We ran r²SCAN on the (001) surface of B20 NiSi (P213) (6.7 Å film) (remark: doubtful: it includes the strain energy of another functional's geometry) and found that its surface energy per unit area is 0.98 J m-2.

When CGeSi2 (11-20) (P3m1) (film thickness 5.1 Å) is calculated with GGA-PBEsol, the surface energy per unit area is 0.79 J m-2.

When PtRh (110) (P4/mmm) (film thickness 9.6 Å) is calculated with GGA-PBE (remark: doubtful: it includes the strain energy of another functional's geometry), the surface energy per unit area is 2.12 J m-2.

When AlGaNiPd (110) (P4mm) (film thickness 4.2 Å) is calculated with PET-OMat-S (machine-learned potential), the surface energy per unit area is 1.16 J m-2.

We ran GGA-PBE on ORbTl (100) (P4/nmm) (film thickness 12.7 Å) (remark: doubtful: it includes the strain energy of another functional's geometry) and found that its surface energy per unit area is 0.17 J m-2.

When Al3BP4 (010) (Cm) (film thickness 7.4 Å) is calculated with MACE-MPA-0 (machine-learned potential), the surface energy per unit area is 0.57 J m-2.

We ran GGA-PBE on the (001) surface of CoNiSi4 (C2/m) (12.9 Å film) (remark: doubtful: it includes the strain energy of another functional's geometry) and found that its surface energy per unit area is 1.69 J m-2.

When the (100) surface of Cu2Sb-type MnAlGe (P4/nmm) (9.6 Å film) is calculated with GGA-PBEsol, the surface energy per unit area is 1.65 J m-2.

We ran r²SCAN on Ba2CuO3 (001) (Immm) (film thickness 19.4 Å) (remark: doubtful: it includes the strain energy of another functional's geometry) and found that its surface energy per unit area is 0.45 J m-2.

We ran r²SCAN on Ge2PbSi (11-20) (P3m1) (film thickness 10.4 Å) (remark: doubtful: it includes the strain energy of another functional's geometry) and found that its surface energy per unit area is 0.71 J m-2.

When anti-NiAs-type NNb (10-10) (film thickness 5.1 Å) is calculated with PET-MAD-S 1.6 (machine-learned potential), the surface energy per unit area is 2.23 J m-2.

When AlAs2In4P3 (11-20) (R3m) (film thickness 8.3 Å) is calculated with r2SCAN+rVV10 (remark: doubtful: it includes the strain energy of another functional's geometry), the surface energy per unit area is 0.75 J m-2.

When FeNi2Pt (11-20) (P-6m2) (film thickness 6.6 Å) is calculated with SevenNet-l3i5 (machine-learned potential), the surface energy per unit area is 1.99 J m-2.

When tetragonal HfO2 (100) (film thickness 5.3 Å) is calculated with GGA-PBEsol, the surface energy per unit area is 1.90 J m-2.

We ran PET-MAD-S 1.6 (machine-learned potential) on IrRu (11-20) (R-3m) (film thickness 4.0 Å) and found that its surface energy per unit area is 3.06 J m-2.

When AsGa5N2P2 (11-20) (R3m) (film thickness 7.2 Å) is calculated with GGA-PBE (remark: doubtful: it includes the strain energy of another functional's geometry), the surface energy per unit area is 0.26 J m-2.

We ran PET-OMAD-S (machine-learned potential) on ThCr2Si2-type As2BaPd2 (100) (I4/mmm) (film thickness 9.0 Å) and found that its surface energy per unit area is 0.69 J m-2.

When PdPtSe4 (010) (P21/c) (film thickness 5.9 Å) is calculated with GGA-PBEsol, the surface energy per unit area is 0.38 J m-2.

We ran r²SCAN on Al2NbNi (100) (I-4m2) (film thickness 5.7 Å) (remark: doubtful: it includes the strain energy of another functional's geometry) and found that its surface energy per unit area is 2.02 J m-2.

When Al2AsGaSb2 (11-20) (P3m1) (film thickness 4.3 Å) is calculated with PET-OMat-S (machine-learned potential), the surface energy per unit area is 0.43 J m-2.

We ran SCAN on the (111) surface of Cs2ZrI6 (Fm-3m) (6.7 Å film) (remark: doubtful: it includes the strain energy of another functional's geometry) and found that its surface energy per unit area is 0.07 J m-2.

We ran GGA-PBEsol on orthorhombic Cu2GeSe3 (100) (Imm2) (film thickness 6.0 Å) and found that its surface energy per unit area is 0.39 J m-2.

We ran GGA-PBE on the (11-20) surface of Al2NP (P3m1) (8.7 Å film) and found that its surface energy per unit area is 0.28 J m-2.

When MgS3Zn2 (010) (Cc) (film thickness 11.5 Å) is calculated with MACE-MPA-0 (machine-learned potential), the surface energy per unit area is 0.50 J m-2.

We ran GGA-PBEsol on the (110) surface of β-brass (CuZn) (Pm-3m) (8.2 Å film) and found that its surface energy per unit area is 1.40 J m-2.

When the (10-10) surface of Zr3Te2S (R32) (5.5 Å film) is calculated with SevenNet-l3i5 (machine-learned potential), the surface energy per unit area is 0.65 J m-2.

We ran PBE+D3(BJ) on the (0001) surface of beta-Si3N4 (P63/m) (4.4 Å film) (remark: doubtful: it includes the strain energy of another functional's geometry) and found that its surface energy per unit area is 3.20 J m-2. In experiments on Si3N4 (phase not stated), the mean surface energy is 1.8 J/m² (clean powder).

We ran GGA-PBE on AsGa3PSb (11-20) (P3m1) (film thickness 8.2 Å) and found that its surface energy per unit area is 0.45 J m-2.

When Cl2LiNaO8 (010) (Amm2) (film thickness 6.8 Å) is calculated with GGA-PBE, the surface energy per unit area is 0.08 J m-2.

We ran optB86b-vdW on the (110) surface of LiIn (Pm-3m) (18.9 Å film) (remark: doubtful: it includes the strain energy of another functional's geometry) and found that its surface energy per unit area is 0.54 J m-2.

We ran GGA-PBEsol on the (100) surface of CaN2 (I4/mmm) (3.6 Å film) (remark: doubtful: it includes the strain energy of another functional's geometry) and found that its surface energy per unit area is 0.61 J m-2.

When the (110) surface of ZrSiO4 (I41/amd) (4.6 Å film) is calculated with MACE-MPA-0 (machine-learned potential), the surface energy per unit area is 1.13 J m-2.